First-principles data

Sc3ZnN2 (space group P6_3/mmc), substitutional Cd impurity at the Zn site (Cd_Zn), 1/8 substitution by HSE06 → density of states within about 0.4 eV of the Fermi level 0.343 states/eV per atom
WMo3Se4Te4 (space group Cm), sheet, 2 layers by r2SCAN+D3(BJ)-ATM (remark: doubtful) → electron affinity 4.90 eV
La4GeSb, (001)-oriented slab, film thickness ~9 Å, plane indexed on the ordered lattice, P replacing the outermost Sb atoms by HSE06 → work function 3.08 eV
stannite Cu2ZnGeSe4 (space group I-42m), Li substituting for Zn, 1 in 4 by HSE06 → calculated widest gap near the Fermi level 0.948 eV, calculated gap between filled and empty levels 0.000 eV; vs observed: undoped Cu2ZnGeSe4 (tetragonal): band gap = 1.63 eV
Sr2ScAgTe4 (space group P2/m) by r2SCAN (remark: doubtful) → mean electron mass 0.50 m_e
SrCeN2 (space group R-3m), (11-20) surface, 10.8 Å film by TASK → ionization energy 1.77 eV
BaMgBi2(100) slab (space group P4/nmm), 7.0 Å slab by r2SCAN (remark: doubtful: it includes the strain energy of another functional's geometry) → surface energy 0.69 J/m2
BaRuIrO6 (space group P312) by BEEF-vdW → net moment 0.11 μB/atom
Ga3Al2P5 (space group C2), (100) surface, 8.6 Å film by HISS → calculated smallest direct gap 2.122 eV
RuIr (space group P-6m2), substitutional Ni impurity at the Ir site (Ni_Ir) (next to 12 Ir), 25% Ni doping by r2SCAN (remark: doubtful: the average over energy may be far from the value at the Fermi level itself, and can even change the other way) → density of states within about 0.4 eV of the Fermi level 0.952 states/eV per atom
Pd2Co3NiSn8 (space group P1) by MACE-MPA-0 (machine-learned potential) → energy of formation -0.24 eV/atom
Nb5Mo(010) slab (space group Cmmm), 13.7 Å slab by LDA → work function 4.35 eV
LaAuS2 (space group Pbcm), substitutional Zr impurity at the La site (Zr_La), 1/8 substitution by SevenNet-l3i5 (machine-learned potential) → substitution energy 2.36 eV
Au5Zn2Ga2, (001) film, about 10 Å thick (on the ordered crystal's own axes), with Cu for the outermost Au by r2SCAN → density of states within about 0.2 eV of the Fermi level 0.258 states/eV per atom
Ca2Pd4Ge3Si (space group P-4m2), neutral Si interstitial (Si_i), 30-atom supercell by r2SCAN → density of states within about 0.4 eV of the Fermi level 0.421 states/eV per atom
VCoSi(11-20) slab (space group P6_3mc), 5.8 Å slab by PBEsol → surface energy 2.87 J/m2
SrCu4As2 (space group P4_2/mnm), neutral As interstitial (As_i), 28-atom supercell by PBEsol → density of states within about 0.4 eV of the Fermi level 0.277 states/eV per atom
Nb11Mo (space group C2/m), neutral Nb vacancy (V_Nb) (site 5 of 5), 36-site supercell, μ_Mo at the Mo-rich limit by HSE06 (remark: doubtful: it includes the strain energy of another functional's geometry) → defect formation energy 3.14 eV
MgNiIn(010) slab (space group Pnma), 10.7 Å slab by PBEsol → density of states within about 0.2 eV of the Fermi level 0.513 states/eV per atom
ZrGaAl (space group Pnma) by LDA → density of states within about 0.4 eV of the Fermi level 0.298 states/eV per atom
CoCu4Al5 (space group C2/m), (100) surface, 5.0 Å film by r2SCAN → calculated band gap 0.00 eV
RuBiO4(001) slab (space group P2_1/c), 7.3 Å slab by LDA (remark: doubtful: it includes the strain energy of another functional's geometry) → surface energy 0.96 J/m2
YScO2(10-10) slab (space group R-3m), 10.2 Å slab by PBEsol → calculated band gap 0.00 eV
LaRh2Si2 (space group I4/mmm), (100) surface, 8.2 Å film by PBEsol → work function 4.12 eV
Rh6CoNiAl8 (space group I4/mmm) by r2SCAN → density 7.712 g/cm³, mean distance to the nearest neighbour 2.538 Å, lattice constant a 4.184 Å, lattice constant c 23.39 Å, mean distance from Co to its 8 nearest neighbours 2.490 Å, mean distance from Ni to its 8 nearest neighbours 2.490 Å
body-centered cubic V by PBEsol+DMFT → largest lasting moment of a d shell in the paramagnet 0.340 μB, largest instantaneous moment of a d shell 1.930 μB, mass enhancement of the quasiparticles 1.355
Fr2AsP2 (space group Fmmm), neutral Fr vacancy (V_Fr) (8-fold site), 30-atom supercell, elemental reference states by r2SCAN+rVV10 (remark: doubtful: it includes the strain energy of another functional's geometry) → defect formation energy 2.10 eV
Pd7GaAs2 (space group I4/mmm), (100) surface, 5.9 Å film by HSE06 → work function 4.56 eV
BN (space group F-43m) by DD-RSH-CAM → calculated widest gap near the Fermi level 6.778 eV, calculated gap between filled and empty levels 6.778 eV; vs observed: band gap = 6.4 eV (zincblende, 300 K, indirect)
SnCr2Te4 (space group I41/amd), neutral Te vacancy, 28-atom cell, from the pure elements by MS0 (remark: doubtful: it includes the strain energy of another functional's geometry) → defect formation energy 1.75 eV
Ta2Zn3Al3 (space group Pmmm), neutral Zn vacancy (V_Zn) (next to 4 Al, 4 Ta and 4 Zn), 32-atom supercell by PBEsol → density of states within about 0.4 eV of the Fermi level 0.308 states/eV per atom
Mn12Si3Ge (space group Pm-3m) by r2SCAN (remark: doubtful: the cells may be in different spin or electronic states, so their differences needn't come from the stated change) → volume 10.9 Å³/atom